When the second transition state in the aqueous cleavage of the Ge-Si bond of GeH2(SiH3)-SiH3 (a cluster model of SiGe) by OH⁻ (1 further explicit water, etchant at 1 mol/L, direct path with no adduct; at this point: H transfer) is calculated with B3LYP-D4/C-PCM, the Ge(central)–Si(leaving) bond length is 4.098 Å and the magnitude of the imaginary vibrational frequency is 1371 cm⁻¹.

We ran B3LYP-D4/C-PCM on the first transition state in the aqueous oxidation of the Ge-Si bond of Ge(SiH3)3-SiH3 (a cluster model of SiGe) by H2O2 with F⁻ (3 further explicit waters, etchant at 1 mol/L, its parts already together, multistep oxidation; at this point: Si-F forms) and found that its Ge(central)–Si(leaving) bond length is 2.435 Å and its magnitude of the imaginary vibrational frequency is 116 cm⁻¹.

We ran B3LYP-D4/C-PCM on the first transition state for NH3-assisted hydrolysis of the Ge–Si bond in Ge(SiH3)3-SiH3 (SiGe cluster model) in aqueous solution (3 further explicit waters, etchant at 1 mol/L, direct path with no adduct; at this point: Ge-O forms and Ge-Si breaks) and found that its Ge(central)–Si(leaving) bond length is 2.830 Å, its magnitude of the imaginary vibrational frequency is 90 cm⁻¹, its forming Ge–O bond distance is 1.943 Å and its ∠(incoming group···central atom–leaving group) is 82 degrees.